Computed values

## AuAl2 (purple plague) in Fm-3m, No. 225, zinc diffusing by the vacancy mechanism, on Al's site, paired with a vacancy of Al, rich limits set by the pure elements or spontaneous vacancies, ignoring other compounds
r2SCAN results
remark: this method missed its lab check; diffusion in real samples may be far faster
E_a for diffusion, equilibrium c_v, Au-rich: 2.24 eV
E_a for diffusion, equilibrium c_v, Al-rich: 2.96 eV

## ZB gallium arsenide, substitutional vanadium on the gallium site, charge 0, spin 1, about Td symmetry, nucleus: As with 3 Ga at 2.45 to 2.46 Å and 1 V at 2.47 Å, 2.47 Å from the atom with the most spin, mean of 4 alike
HSE06 results
quadrupole coupling constant e²qQ/h of ⁷⁵As: -79.4 MHz
asymmetry of the EFG tensor: 0.00
spin-up minus spin-down electron count in the atom's Voronoi cell: -0.052 electrons
PAW-sphere s spin population of the atom: -0.006 electrons
integrated p spin density inside the atomic PAW sphere: -0.043 electrons
N_d↑ − N_d↓ in the atom's PAW sphere: 0.005 electrons

## HfO2 in Pca21, Sr on Hf's site next to a vacancy of O, in its lowest form at each charge
HSE06 results
remark: not checked against measurements
ΔE^f (q = -2, E_F = E_v, hydrostatic, ΔV/V_0 = -1.5%): 231 meV
ΔE^f (q = -2, E_F = E_v, hydrostatic, ΔV/V_0 = +1.5%): -225 meV
E_form(ε_biax = -2%) − E_form(ε_biax = 0), (001) plane, q = -2, E_F = E_V: 305 meV
E_form(ε_biax = +2%) − E_form(ε_biax = 0), (001) plane, q = -2, E_F = E_V: -373 meV
formation energy change ΔE_form at the VBM for defect charge -2 (uniaxial stress ∥ [100], -1% strain): 18 meV
formation energy change ΔE_form at the VBM for defect charge -2 (uniaxial stress ∥ [100], +1% strain): -23 meV

## non-crystalline Zn2SiO4, reaction Zn-O + H2 → Zn-H + H-O of one molecule with one Zn-O bond, at one 2.07 Å bond picked as typical, with the attacked Zn bonded to 5 O, and the leaving O to 1 Si and 3 Zn at angles of 96°, 117° and 121° to the bond, at the transition state
r2SCAN+rVV10 results
remark: a learned potential made the glass; reducing the cations instead may be far more favourable; a higher saddle may lie on the way
imaginary frequency (rest of the glass fixed): 230 cm⁻¹
distance of the departing oxygen atom from the attacked zinc atom: 3.07 Å
Zn–H distance (attacked atom to the molecule's attacking atom): 1.60 Å
internuclear distance r between the attacking and transferred H atoms of the molecule: 1.74 Å
distance between the leaving-group oxygen and the transferring hydrogen: 0.98 Å

## Si2Cl6 decomposition (Si2Cl6* → 2 SiCl3*) on Si-terminated Mo3Si(110) predosed with 3.0 PF3 per nm², 1.35 nm² cell
harmonic transition-state theory on rev-vdW-DF2 results
remark: this method missed its lab check on clean surfaces' barriers; the layer rearranges into a higher form than its reference, and a lower one may exist; only an estimate, as no saddle converged; may be too fast, as any rise to the separated fragments isn't counted
log10(k_f/s⁻¹) at 200 °C: 6.2
log10(k_f/s⁻¹) at 300 °C: 7.3
log10(k_f/s⁻¹) at 400 °C: 8.1

## β-ZrF4(100) bearing one additional ZrF4 unit, added Zr atom (originally bonded to 6 F) carrying 4 NMe2 (the surface has 4 F fewer), 1.54 nm² cell
r2SCAN+rVV10 results
remark: a state may be metastable
Bader atomic charge of Zr: 2.45 e
sum of the Bader charges of the ligands: -1.99 e
outward displacement of the Zr atom: 0.74 Å
shortest bond length between the Zr atom and the surface: 2.27 Å
number of bonds still linking the Zr atom to the surface: 3

## an adlayer of CH3 on Rh(100), 1.16 nm² cell
RPBE//rev-vdW-DF2 results
remark: the surface itself rearranges; at best metastable in rev-vdW-DF2; a forced packing, past saturation
average E_ads at 13.8 adsorbates/nm², negative for exothermic adsorption: -0.35 eV

## a bilayer of MoSSe (S-Mo-Se from the bottom) on MoSSe (Se-Mo-S from the bottom) in AbA AbA stacking, under a vertical pressure of 1 GPa, sites lettered from the bottom, anions in capitals
optB86b-vdW results
remark: not checked against measurements; sensitive to the choice of valence shells
relative enthalpy ΔH with respect to AbA BcB stacking: 110.56 meV per unit cell
interlayer gap Δz between the interfacial atomic planes: 3.488 Å

## the reactant complex of the gas-phase ligand exchange TaH(CH3O)4 + BH3 → TaH2(CH3O)3 + BH2OCH3, singlet
PBE0-D3(BJ)//ωB97X-D3(BJ) results
remark: not checked against measurements
298 K enthalpy referenced to the isolated reactants: -174.1 kJ mol⁻¹

## OH-terminated amorphous SiO2 (4.1 OH/nm²), reaction O-H* + O-SiMe2Cl* → (O)2SiMe2* + HCl (later ligand exchange; following O-H* + SiMe2Cl2 → O-SiMe2Cl* + HCl; the grafted Si is bonded to one O of the surface), 1.45 nm² cell
ωB97M-V//r2SCAN+rVV10 results
remark: not checked against measurements; one patch of a glass that a learned potential made
energy change of reaction, final state = separated products: 0.52 eV
surface reaction energy excluding product desorption: 0.25 eV
energy needed to release the adsorbed product into the gas phase: 0.27 eV

## single Ta atom on freestanding 1H-MoSe2 monolayer with two adjacent Se column vacancies (four Se atoms missing), where it lands, in a periodic sheet of 77 atoms
r2SCAN+rVV10 results
E_HOMO − E_vac (atom side): -5.17 eV
ε_LUMO relative to E_vac on the atom's side: -4.69 eV

## one adsorbed antimony atom at a step with a triangular microfacet (B type) on the (0001) surface of hafnium
r2SCAN+rVV10 results
remark: this method missed its lab check on barriers; the slab's magnetism may be an artefact
E_a for hopping on the upper terrace: 0.091 eV
migration barrier along the step bottom, by hopping: 0.515 eV
Schwoebel barrier for hopping over the step edge (descent saddle less terrace saddle): 0.642 eV
Schwoebel barrier for exchange at the step edge (descent saddle less terrace saddle): 0.088 eV

## amorphous oxide with a metal composition of In:Ga:Zn = 5:1:3, In atom (bonded to 5 O; 2.92 Å from the defect) at two interstitial H from a split H2 (charge 0; as one H on metal and a hydroxyl; the metals nearest to either H are Zn at 1.7 Å, Zn at 2.0 Å, In at 2.5 Å, In at 2.6 Å and In at 2.6 Å)
r2SCAN results
remark: such values missed their lab check, which had only other elements; a learned potential made the glass
C_Q(¹¹⁵In): -230 MHz
asymmetry η_Q of the quadrupole coupling tensor: 0.48

## gas-phase dissociation AlMe2(iPr-amd)⁺ → AlMe(iPr-amd)⁺ + CH3, iPr-amd: N,N'-diisopropylacetamidinato
ωB97M-V//ωB97X-D3(BJ) results
remark: not checked against measurements
energy change on dissociation at 0 K: 0.92 eV

## an O vacancy with added S near the interface of amorphous HfO2 on amorphous InGa3Zn2O8, 0.7 Å into the amorphous InGa3Zn2O8 from interface 1
r2SCAN results
remark: one site in one model; a nearby site is lower; a lower state of another sort isn't counted; a lower structure may be missing; includes a wider rearrangement of the stack; an unsure charge correction; not checked against measurements
defect passivation reaction energy, orthorhombic S8 chemical-potential reference, exothermic negative, E_F at midgap of amorphous InGa3Zn2O8: -3.12 eV
passivation reaction energy (negative if exothermic) from H2S, releasing H2, Fermi level at mid-gap of amorphous InGa3Zn2O8: -2.84 eV

## the reaction Ta(CH3C(CH2)(CH3)N)(N(CH3)2)3* → Ta(N(CH3)2)3* + CH3C(CH2)(CH3)N* on N-terminated ε-TaN(10-11)
RPBE//rev-vdW-DF2 results
activation energy (E_a) relative to the adsorbed reactant state: 1.85 eV

## Ru in place of one Si atom 5.0 Å below the Si/Ti-terminated TiSi(210) surface, axes b < c < a
RPBE on rescaled rev-vdW-DF2 geometries results
remark: the same calculation in rev-vdW-DF2 missed its lab check on pure metals
substitutional energy of Ru at the Si site (μ_Ru and μ_Si from the pure solids): 1.42 eV

## the aqueous cleavage of the Si-N bond of Si(NH2)3-N(CH3)SiH3 (a cluster model of SiCN) by HF with H3O⁺, 3 further explicit waters, etchant at 1 mol/L, its parts already together, associative path
ωB97M-V/SMD//B3LYP-D4 results
remark: this method missed its lab check
electronic energy of the fourth transition state relative to the separated reactants (Si-F forms): -174.0 kJ/mol
E(adduct INT4) − E(separated reactants): -254.2 kJ mol⁻¹
electronic energy of the sixth transition state relative to the separated reactants (H transfer): -205.8 kJ/mol
electronic energy of the sixth intermediate relative to the separated reactants (adduct): -228.0 kJ/mol

## bare non-crystalline InGaZnO4, one impact of a neutral 5 eV F atom, incident along the normal, aimed at a point 0.1 Å from the highest In atom, on a line that passes 1.69 Å from O at the top and 0.10 Å from In 1.2 Å below the top, slab at 0 K, at the moment of the greatest force on the projectile
r2SCAN results
remark: not checked against measurements; one trajectory, not a mean; a learned potential made the glass
E_pot relative to the resting slab plus the isolated projectile: 3.51 eV

## reaction RuCl2(CO)3* → RuCl2(CO)2* + CO* on Ru/Si-terminated CsCl-type RuSi(110) precovered with 6.2 CH3 per nm², 0.97 nm² cell
r2SCAN+rVV10//rev-vdW-DF2 results
remark: the same calculation in rev-vdW-DF2 missed its lab check on clean surfaces' barriers; the surface itself rearranges; the layer rearranges into a higher form than its reference, and a lower one may exist
transition-state energy referenced to the vapour-phase reactant: -1.47 eV
coverage-induced shift of the transition-state energy from its clean-surface value, both relative to the gas phase: 1.42 eV

## non-crystalline MgSiO3, one He atom, at one cell's lowest site, centred 2.37 Å from the nearest atom of the undisturbed glass, closest contact He to O 2.48 Å
r2SCAN on r2SCAN+rVV10 geometries results
remark: not checked against measurements; a learned potential made the glass
incorporation energy relative to the isolated gas species (negative if bound): 0.15 eV

## Ti at the coincidence interface of Mo(110) with Ti(0001), one solute atom per 1.05 nm², matched at 15:14 surface cells, rotated by 0.4°, Ti strained by 1.4% and -0.6%
r2SCAN results
remark: this method missed its lab check; an idealized interface, with no sites tried inside the Ti; the partner has distorted; a lower, rearranged form isn't counted; the host has moments that may be an artifact
Rice-Wang embrittlement energy per solute atom, signed negative for embrittlers and positive for cohesion enhancers, solute ending up on the Ti fracture surface: 1.36 eV
change in work of separation per unit area (solute on the Ti fracture surface): 0.21 J m⁻²

## an O vacancy with added H near the interface of orthorhombic HfO2(100) on amorphous SiO2, 0.3 Å into the orthorhombic HfO2 from interface 1
r2SCAN results
remark: one site in one model; includes a wider rearrangement of the stack; the same calculation in HSE06 missed its lab check
E_t − E_V (+1/-1, o-HfO2): 3.37 eV

## amorphous Si3N4 with 4.3 F and 4.3 NH per nm², etch step H(g) → H (on the site's neighbour N), with the surface's Si-N parted (the first reaction of H• near the Si-N back bond of (*N)2SiF2; once the site has reacted with 1 HF), near the site: one N that starts bonded to Si at 1.72, Si at 1.74 and Si at 1.77 Å, 1.16 nm² cell
HSE06-D3(BJ)//r2SCAN+rVV10 results
remark: not checked against measurements; one patch of a glass that a learned potential made; one site of one small amorphous model; the surface is metastable, as it has a lower form
initial-state adsorption energy E_ad (negative for binding): -0.04 eV